{"compound": "CNH₂(ads) on CoSi(100) with Co/Si termination", "method": "RPBE//rev-vdW-DF2", "remark": "the same calculation in rev-vdW-DF2 missed its lab check", "formation energy relative to CH₄(g), NH₃(g) and H₂(g) [eV]": 2.20}
{"compound": "phosphorus-substituted Al₀.₇₅Sc₀.₂₅N in the wurtzite structure at an anion-site concentration of 4.17%", "system": "stress-free, Al₃₆Sc₁₂P₂N₄₆ SQS supercell, one configuration", "method": "r2SCAN+rVV10", "ECN of P": 4.2, "mean interatomic distance from P to its bonded neighbors [Å]": 2.341}
{"compound": "Al(N(CH₃)₂)2(Me-amd)(ad) → Al(N(CH₃)₂)(Me-amd)(ad) + N(CH₃)₂(ad) (RhAl(110) slab, Al/Rh termination)", "system": "Me-amd: N,N'-dimethylacetamidinate", "method": "RPBE//rev-vdW-DF2", "remark": "the barrier may be far too high, as the path may not begin at the reactant's lowest pose", "activation energy (E_a) relative to the adsorbed reactant state [eV]": 0.89, "E_TS relative to the gas-phase reactant [eV]": 0.75}
{"compound": "gaseous CFCl", "system": "name: chlorofluoromethylene", "method": "ωB97M-V//ωB97X-D3(BJ)", "energy change of the cation on relaxation from the neutral geometry [eV]": -0.86, "energy change on structural relaxation of the anion after vertical electron attachment [eV]": -0.44}
{"compound": "gas-phase dissociative ionization e⁻ + Y(vinyl)Cl2 → Y(vinyl)Cl + Cl⁺ + 2 e⁻", "method": "ωB97M-V//ωB97X-D3(BJ)", "remark": "not checked against measurements", "E_th (thermochemical, 0 K) [eV]": 18.41}
{"compound": "CNH* → CN* + H* on the Al-terminated Al₃Ta(110) surface", "method": "harmonic transition-state theory on RPBE//rev-vdW-DF2", "log10 k_fwd (s⁻¹) at 200 °C": 3.2, "log10 k_fwd (s⁻¹) at 300 °C": 4.9, "log10 k_fwd (s⁻¹) at 400 °C": 6.1, "base-10 logarithm of the per-site reverse rate constant in s⁻¹ at 300 °C and unit coverages": 4.2}
{"compound": "bare Cu(111)", "system": "tricarbonyl(trimethylenemethane)ruthenium adsorbed on a full inhibitor layer of 1-octanethiol (bound by OctSH → C8H17S* + ½ H2; 6.1 per nm²), less one molecule per cell,, 1.48 nm² cell", "method": "transition-state theory on rev-vdW-DF2//r2SCAN+rVV10", "remark": "not checked against measurements; with estimated vibrations", "log10 of the molecular desorption rate constant in s⁻¹ at 150 °C": 12.9}
{"compound": "HfZrO4", "space_group": "P-1", "system": "Bi on Hf's site, an ordered alloy", "method": "DD-RSH-CAM", "remark": "spin-orbit coupling matters here, and is left out; this method missed its lab check", "transition level ε(+/-) measured from the VBM [eV]": 2.69, "transition level ε(+/-) measured down from the CBM [eV]": 3.83}
{"compound": "the gas-phase dissociative ionization e⁻ + AgCp → Ag⁺ + Cp + 2 e⁻", "method": "CCSD(T)//ωB97X-D3(BJ)", "remark": "not checked against measurements", "E_th (thermochemical, 0 K) [eV]": 9.13}
{"compound": "hexagonal lanthanum sesquioxide", "space_group": "P-3m1", "system": "Al on the La site (Al(La)), spin state with total moment 1 μB for defect charge +1 and 0 μB for defect charge 0", "method": "HISS", "remark": "the host also self-traps holes; such barriers missed their lab check, and real ones can be far lower", "nonradiative hole capture barrier in the Marcus approximation, charge state 0 before capture [eV]": 0.00}
{"compound": "CH₃CHCHC(CH₃)O(ads) on IrAl(110) with Al/Ir termination", "method": "detailed balance with unit sticking on r2SCAN+rVV10//rev-vdW-DF2", "remark": "the same calculation in rev-vdW-DF2 missed its lab check on binding energies", "log₁₀ of the desorption rate coefficient in s⁻¹ at 200 °C": -2.9, "log₁₀ of the desorption rate coefficient in s⁻¹ at 300 °C": 1.0, "log₁₀ of the desorption rate coefficient in s⁻¹ at 400 °C": 3.7}
{"compound": "an O vacancy with added N near the interface of amorphous Al2O3 on amorphous InGaZn4O7", "system": "0.1 Å into the amorphous Al2O3 from interface 1", "method": "TASK", "remark": "one site in one model; shallow levels aren't counted; includes a wider rearrangement of the stack", "stable charge state q at E_F = E_V (amorphous InGaZn₄O₇) [e]": 2, "stable charge state with the Fermi level at the conduction band minimum of a-InGaZn₄O₇ [e]": -1}
{"compound": "low-density amorphous structure of InGaZnO₄ at 5.24 grams per cubic centimetre", "system": "Zn atom (bonded to 4 O; to 5 O without the defect; 2.38 Å from the defect) at an O vacancy (charge +2; the missing O was bonded to 1 In, 1 Ga and 2 Zn; nearest metals In at 2.3 Å, Zn at 2.4 Å, Zn at 2.5 Å, Ga at 2.8 Å and Zn at 3.4 Å)", "method": "HSE06 on r2SCAN geometries", "remark": "such values missed their lab check; a learned potential made the glass", "C_Q (e²qQ/h) of ⁶⁷Zn [MHz]": 10.9}
{"compound": "fluorite-type platinum dialuminide", "method": "PBEsol + Boltzmann transport with electron-phonon scattering", "remark": "the same calculation in r2SCAN missed its lab check on Hall coefficients for a constant mean free path", "ordinary R_H (295 K, B → 0) [×10⁻¹⁰ m³/C]": 1.32, "295 K carrier Hall mobility (phonon scattering only) [cm² V⁻¹ s⁻¹]": 20}
{"compound": "gas-phase abstraction SiH(N(CH3)2)3 + OH → Si(N(CH3)2)3 + H2O", "method": "transition-state theory with Eckart tunneling on r2SCAN-D4//ωB97X-D3(BJ)", "remark": "overstated, as the saddle lies below the reactants", "common logarithm of the high-pressure limiting rate coefficient in cm³ molecule⁻¹ s⁻¹ at 100 °C": -9.3, "common logarithm of the high-pressure limiting rate coefficient in cm³ molecule⁻¹ s⁻¹ at 200 °C": -9.6, "common logarithm of the high-pressure limiting rate coefficient in cm³ molecule⁻¹ s⁻¹ at 300 °C": -10.0, "common logarithm of the high-pressure limiting rate coefficient in cm³ molecule⁻¹ s⁻¹ at 400 °C": -10.4}
{"compound": "O_i defect in amorphous In-Ga-Zn oxide, cation ratio In:Ga:Zn = 2:1:2", "system": "at a site where it rests at charge 0 as a peroxide ion, with O bonded to Ga at 1.93 Å, In at 2.32 Å, In at 2.50 Å, and O bonded to Ga at 1.99 Å, Zn at 2.05 Å, Fermi level at the conduction band minimum, against ½O2", "method": "DD-PBE0", "remark": "a learned potential made the glass; not checked against measurements, and a related check on crystals missed; one site in one model", "E^f (q = 0) [eV]": 0.91}
{"compound": "reaction IrCl(NH₂)(g) + e⁻ → Ir(NH₂)(g) + Cl⁻(g)", "method": "PBE0-D3(BJ)//ωB97X-D3(BJ)", "remark": "not checked against measurements; a ground state's spin is unsure", "E_th (thermochemical, 0 K) [eV]": 0.40}
{"compound": "otherwise H-covered In0.25Ga0.75N(0001)", "system": "reaction CH3* + H* → CH4(g) (recombinative desorption) at two neighbouring top atoms (Ga-CH3 and Ga-H), H on three top atoms in four, 1.11 nm² cell", "method": "transition-state theory on rev-vdW-DF2//r2SCAN+rVV10", "remark": "r2SCAN+rVV10 missed its lab check on barriers; one random arrangement of the alloy", "log k (base 10, s⁻¹), 700 °C": 1.9, "log k (base 10, s⁻¹), 900 °C": 3.8, "log k (base 10, s⁻¹), 1100 °C": 5.2}
{"compound": "gas-phase dissociative ionization e⁻ + Y(OMe)3 → Y(OMe)2⁺ + OCH3 + 2 e⁻", "method": "B2GP-PLYP-D3(BJ)//ωB97X-D3(BJ)", "remark": "not checked against measurements", "E_th (thermochemical, 0 K) [eV]": 10.18}
{"compound": "Ir 6-atom cluster supported on TiN(111) with a complete NH layer occupying the next layer of N sites", "system": "lowest-lying isomer found, unreacted with the support", "method": "r2SCAN+rVV10", "remark": "this method missed its lab check; a larger cell may hold a lower, longer shape; an idealized termination", "energy per atom relative to the bulk metal [eV]": 2.95, "per-atom atomization energy of the supported cluster, to free atoms and the bare surface [eV]": 4.63}
{"compound": "beta-Si3N4", "space_group": "P63/m", "system": "Y on Si's site, charge 0, spin 1/2, about Cs symmetry, nucleus: N with 3 Si at 1.75 to 1.78 Å, 2.84 Å from the atom with the most spin, mean of 2 alike", "method": "HSE06", "p-projected spin magnetization within the atom's PAW sphere [electrons]": 0.069}
{"compound": "Bi1 In2", "space_group": "P6₃/mmc", "system": "DFT-r2SCAN optimised crystal structure", "method": "PBEsol + Boltzmann transport with a constant mean free path", "remark": "not checked against measurements; without dispersion, so weakly bound layers or chains may lie too far apart", "orbital magnetoresistance with the field perpendicular to the current (three-axis average, field × mean free path = 100 T nm) [%]": 4.5, "orbital magnetoresistance with the field perpendicular to the current (three-axis average, field × mean free path = 1000 T nm) [%]": 81, "orbital Δρ_∥/ρ_0 averaged over three axes at Bℓ = 100 T·nm [%]": 1.8, "orbital Δρ_∥/ρ_0 averaged over three axes at Bℓ = 1000 T·nm [%]": 26}
{"compound": "diamond cubic elemental silicon", "system": "N–O defect pair (Nᵢ–Oᵢ), charge +1, Cs symmetry, local vibrational mode: the 6th highest of 6", "method": "r2SCAN", "harmonic vibrational frequency [cm⁻¹]": 532, "harmonic wavenumber after ¹⁴N → ¹⁵N isotopic substitution at the defect N atom [cm⁻¹]": 532, "harmonic vibrational frequency with ¹⁸O substituted for ¹⁶O at the defect O atom [cm⁻¹]": 525}
{"compound": "rhombohedral barium metatitanate", "system": "Sr on the Ti site (Sr(Ti))", "method": "r2SCAN", "Sr–O nearest-neighbour bond length for charge -1 [Å]": 2.28, "Δr(Sr) from the lattice site, q = -1 [Å]": 0.08, "Sr–O nearest-neighbour bond length for charge -2 [Å]": 2.27, "Δr(Sr) from the lattice site, q = -2 [Å]": 0.10}
{"compound": "SiBr(CH₃)₂/Mo(110) adsorption system", "method": "r2SCAN+rVV10//rev-vdW-DF2", "remark": "the same calculation in rev-vdW-DF2 missed its lab check; some starts fell apart, so it may be short-lived", "formation energy (gas-phase reference states: CH₄, SiH₄, HBr, H₂) [eV]": -0.11}
{"compound": "CH₂ on clean Ir(111)", "system": "coverage 0.98 per nm², reacted: split into CH (on Ir) and H (on Ir), 1 C-H bond opened", "method": "rev-vdW-DF2", "remark": "the same calculation in r2SCAN+rVV10 missed its lab check; other products may be lower", "reactive adsorption energy from the gas (negative if exothermic) [eV]": -5.00}
{"compound": "Ga₂O₃ (amorphous)", "system": "O atom (bonded to 3 Ga; 2.81 Å from the defect) (the lower in shift of 2 such) at interstitial H (charge -1; as H on metal; nearest metals Ga at 1.6 Å, Ga at 2.2 Å, Ga at 2.5 Å, Ga at 2.6 Å and Ga at 3.2 Å)", "method": "r2SCAN", "remark": "not checked against measurements; a learned potential made the glass; usually not the lowest form at this charge; includes a lasting rearrangement of the glass; without the cell's charged background, about 0.2 eV higher per unit of positive charge; with the core hole its sign may differ", "O 1s XPS binding energy shift (initial-state approximation) referenced to the mean of all O sites in the defect-free film [eV]": -0.06, "initial-state O 1s core-level binding energy shift relative to the same atom in the defect-free structure [eV]": -0.08}
{"compound": "SiCl₂I₂/t-MoSi₂(112) (Si-terminated)", "method": "optB88-vdW//rev-vdW-DF2", "remark": "the same calculation in rev-vdW-DF2 missed its lab check; an adsorbate has partly split", "E_ads (negative if bound) [eV]": -1.07, "formation energy (gas-phase reference states: HCl, SiH₄, HI, H₂) [eV]": -4.02}
{"compound": "amorphous SiO₂ with 1.4 free OH per nm²", "system": "ligand transfer O* + Hhfac → O-H* + hfac*, which hands hfac to a top Si atom (originally bonded to 4 O), cell area 1.45 nm²", "method": "rev-vdW-DF2//r2SCAN+rVV10", "remark": "not checked against measurements; one patch of a glass that a learned potential made; the site is in a strained three-membered ring; the surface is metastable, as it has a lower form", "adsorption energy of the reactant in the initial state, negative when bound [eV]": -0.86}
{"compound": "the aqueous cleavage of the Si-O bond of SiF3-OSi(OH)2F (a cluster model of SiO2) by water", "system": "3 further explicit waters, in pure water, associative path", "method": "ωB97M-V/C-PCM//B3LYP-D4", "remark": "this method missed its lab check; in ωB97M-V/SMD it lies below a neighboring minimum, so is no barrier from that side", "ΔG(TS3, H transfer) vs. separated reactants at 25 °C [kJ mol⁻¹]": 29.0}
{"compound": "reaction of HfCl₄ with H₂O₂ to form Hf(OOH)Cl₃ and HCl in the gas phase", "method": "r2SCAN-D4//ωB97X-D3(BJ)", "remark": "the same calculation in ωB97M-V missed its lab check on transition metals' reaction enthalpies", "H(products) − H(reactants) at 298 K [kJ mol⁻¹]": -4.1}
{"compound": "the reaction SiHF2* → SiF2* + H* on Co/Si-terminated CoSi2(110)", "method": "rev-vdW-DF2", "remark": "this method missed its lab check", "activation energy (E_a) relative to the adsorbed reactant state [eV]": 0.11}